DFT results

Compound; Symmetry; Theory; Calculated band gap [eV]
trigonal bismuth tin sulfide (Bi₄SnS₇); P-3m1, #164; HSE06; 1.07
LiAg2CuCl6; P1; r2SCAN; 0.00
monoclinic C₁₈H₁₂Br₂S₄; P2₁/c, #14; r2SCAN+rVV10; 1.72
monoclinic C₁₂H₂₀N₂O₂S; P2₁, #4; HSE06; 5.44